Computed values

Calculations on the reaction SiO* → O* + Si* on Mo(110) precovered with 16.9 Si per nm² (1.12 nm² cell) with harmonic transition-state theory on RPBE//rev-vdW-DF2 (remark: the surface itself rearranges; the layer rearranges into a higher form than its reference, and a lower one may exist; the barrier may be too high, as the path starts above the reactants' lowest state) yield a log10 kb (s⁻¹ per site, unit coverages) at 300 °C of 5.2.